Simulation summary

HfO2 (Pca21), vacancy of Hf next to a vacancy of O, charge -3, spin 1/2, on the O site with 3 Hf at a mean 2.10 Å, about C1 symmetry, nucleus: Hf with 7 O at 2.04 to 2.27 Å, 3.52 Å from the atom with the most spin by r²SCAN on HSE06 geometries (remark: hardly checked against measurements for such a metal; the electron may be partly the host's own; the orbital term is left out, and may be large; the isotropic part lacks core polarization) -> isotropic component of the ¹⁷⁷Hf hyperfine tensor 27.2 MHz, b(¹⁷⁷Hf) in A∥ = a + 2b 0.67 MHz